| crystal | symmetry | system | theory | result |
|---|---|---|---|---|
| BaSrO2 | R-3m | interstitial O | r2SCAN, against HSE06's band edges | acceptor ionisation energy (EA − EV) 2.53 eV; deepest defect level measured from the nearest band edge 1.47 eV |
| Ti8ON7 | Fm-3m | - | r2SCAN+rVV10 | volume per atom 9.5 Å3/atom |
| BiBO3 | P21/c | - | HSE06 | calculated VBM–CBM gap 4.37 eV |
| Cd2GeS4 | I-42m | (101) facet | r2SCAN+rVV10 | electron affinity Eea calculated with a semilocal XC functional 4.24 eV; semilocal IP 6.77 eV |
| spinel MnV2O4 | - | (311) facet | r2SCAN | r²SCAN adsorption energy of H -0.91 eV; r²SCAN adsorption energy of N -1.34 eV; E_ads(H) − E_ads(N) (r2SCAN) 0.43 eV |
| HfTaC2 | R-3m | - | r2SCAN, Reuss's bound at 300 K | BR (300 K, r2SCAN) 284.2 GPa |
| Th2OsSi2 | C2/m | - | r2SCAN+rVV10 | ΔEf -0.70 eV/atom |
| YAsTe | Pnma | - | HSE06 with spin-orbit coupling | Eg,dir − Eg (HSE06+SOC) 0.02 eV; Eg(HSE06) − Eg(HSE06+SOC) 0.05 eV |
| Sr2Ru3O8 | C2/m | (111) surface | r2SCAN | specific surface energy 0.92 J m-2 |
| Cu8Ge3 | C2/m | (111) surface | r2SCAN | specific surface energy 1.01 J m-2 |
| Ba8SnGe7O24 | P1 | - | r2SCAN | high-frequency dielectric constant ε∞ (r2SCAN) 3.10 |
| MnGe2 | I4/mcm | - | r2SCAN | maximum local magnetic moment 2.69 μB; magnetisation μ0M 0.00 T; absolute value of the spin polarization at EF 0.00 %; energy of the lowest non-ferromagnetic order relative to the ferromagnetic state -18 meV per magnetic atom |